Computed values

| compound | symmetry | case | theory | remark | result |
|---|---|---|---|---|---|
| Ca3Pd2 (10-11) | R-3 | - | RPBE | - | adsorption energy of N by RPBE 0.13 eV |
| YAlI6 | P-1 | - | hybrid DFT (HSE06) | - | computed least direct gap 2.56 eV; computed band gap with spin-orbit coupling 2.33 eV |
| MgMnZn4Sn6Sb3As9 | P1 | - | r2SCAN+rVV10 | the magnetic order is undecided | net moment 0.21 μB per atom |
| MgV2N3 | Cm | - | DFT (r2SCAN) | - | volume 9.0 Å³ per atom |
| KCuSc2S4 | R3m | - | hybrid DFT (HSE06) | - | volume 20.7 Å³ per atom |
| Zn4BeS5 | I-4m2 | - | r2SCAN+rVV10 | - | volume 18.3 Å³ per atom |
| NiGe2O6 | P42/mnm | (100) surface, no spin | DFT (r2SCAN) | - | surface energy 1.26 J/m² |
| Ba2AlTaO6 | Fm-3m | - | r2SCAN+rVV10 | - | volume 12.6 Å³ per atom |